| compound | case | theory | remark | change in transition-state energy from the clean surface, with both energies relative to the gas [eV] |
|---|---|---|---|---|
| elementary step HCOOH* ⟶ HCOO* + H* on a Ru(10-15) surface precovered with 2,3-dimethylbutadiene at 1.2 nm⁻² | 1.69 nm² cell, dmbd: 2,3-dimethylbutadiene | RPBE//rev-vdW-DF2 | the clean surface's cell may differ in width | -0.04 |
| the reaction CH3OH* → CH3* + OH* on Ir(111) precovered with 1.9 (MeCp) per nm² | 1.61 nm² cell | r2SCAN+rVV10//rev-vdW-DF2 | the same calculation in rev-vdW-DF2 missed its lab check on clean surfaces' barriers; it binds differently on the clean surface; the clean surface's cell may differ in width | -0.08 |
| reaction Rh(C2H4)2(acac)* → Rh(C2H4)2* + acac* on Rh(111) precovered with 6.4 CH3 per nm² | 1.57 nm² cell, acac: acetylacetonate | RPBE//rev-vdW-DF2 | the barrier may be too high, as the path starts above the reactants' lowest state; the saddle is mainly another motion than the bond's breaking; it binds differently on the clean surface | 3.44 |
| decomposition of surface-bound H₂O₂ to surface-bound OOH and H on Mo(110) with 12.5 coadsorbed CO per nm² | supercell area of 1.12 nm² | optB88-vdW//rev-vdW-DF2 | the same calculation in rev-vdW-DF2 missed its lab check on clean surfaces' barriers; the barrier may be far too high, as the path may not begin at the reactant's lowest pose; only an estimate, as no saddle converged; a reactant or product has no intact minimum; the clean surface's value is doubtful | 1.05 |
| the reaction SiCl4* → SiCl3* + Cl* on Ni/Si-terminated NiSi(111) precovered with 1.9 (Cp) per nm² | 1.54 nm² cell | optB88-vdW//rev-vdW-DF2 | the same calculation in rev-vdW-DF2 missed its lab check on clean surfaces' barriers; the saddle is mainly another motion than the bond's breaking; the clean surface's cell may differ in width | -0.25 |
| adsorbed Al(CH₃)₂Cl splitting into adsorbed Al(CH₃)Cl and adsorbed CH₃ on the Al-terminated (110) facet of Al₃Ta, precovered with 3.6 N(CH₃)₂ nm⁻² | supercell area of 1.4 nm² | rev-vdW-DF2 | this method missed its lab check on clean surfaces' barriers; the layer rearranges into a higher form than its reference, and a lower one may exist; the clean surface was searched harder than the layer; the clean surface's value is doubtful | 1.00 |
| SiCl₄* → SiCl₃* + Cl* on Co/Si-terminated CoSi(100) with 1.9 (Cp) per nm² already adsorbed | supercell area of 1.56 nm² | rev-vdW-DF2 | this method missed its lab check on clean surfaces' barriers; DFT didn't follow the whole path; the clean surface's cell may differ in width | -0.23 |
| elementary step Si₃H₈* → SiH₃SiHSiH₃* + H* on the Si termination of Mo₃Si(110) at 17.0 nm⁻² O precoverage | supercell area of 1.35 nm² | RPBE//rev-vdW-DF2 | the layer has a lower arrangement that the search missed; the saddle has no imaginary mode on a rigid slab; the surface itself rearranges; counts from the reactant's rearranged layer; the top may be too high, as its layer is in a higher form than the reactant's; the search may have missed a lower arrangement of the layer; may include a further rebuilding of the surface; it binds differently on the clean surface | 2.57 |